| Compound | Symmetry | System | Method | Remark | Result | lab value |
|---|---|---|---|---|---|---|
| TaW | Cmmm | ε_[010] = -3%, uniaxial | EAM (force field) | without LO-TO splitting | highest-frequency Γ mode without LO–TO splitting 194 1/cm | - |
| GaAlPSb | P3m1 | - | PET-MAD-S 1.6 (machine-learned potential) | - | shear modulus (VRH average) 33.63 GPa; Young's modulus (Voigt–Reuss–Hill average) 84.97 GPa; elastic modulus C11 102.2 GPa; elastic modulus C12 38.74 GPa; elastic modulus C13 30.05 GPa; elastic modulus C33 139.3 GPa | - |
| chalcopyrite AgInS2 | I-42d | (110) plane strained biaxially by -1% | HSE06@PBE | - | computed minimum direct band gap 1.436 eV | unstrained AgInS2 (chalcopyrite, I-42d): band gap = 1.9 eV (direct, at unspecified low temperature, electroreflectance) |
| MgZn3S4 | Pm-3m | - | PBE+D3(BJ) | doubtful | DOS within ~0.2 eV of EF 0.075 states/eV per atom | - |